First-principles data

## amorphous oxide with a metal composition of In:Ga:Zn = 3:2:1, O atom (bonded to 3 In; to 4 In without the defect; 3.19 Å from the defect) at interstitial H (charge -1; as H on metal; nearest metals In at 1.8 Å, In at 1.9 Å, Zn at 3.0 Å, In at 3.2 Å and Ga at 3.2 Å)
r²SCAN results
remark: not checked against measurements; a learned potential made the glass; usually not the lowest form at this charge; includes a lasting rearrangement of the glass; without the cell's charged background, about 0.2 eV higher per unit of positive charge; with the core hole its sign may differ
O 1s binding energy shift in the initial-state approximation, relative to the O mean in the pristine film: -0.13 eV
O 1s binding energy shift without final-state effects, relative to the same atom in the absence of the defect: 0.11 eV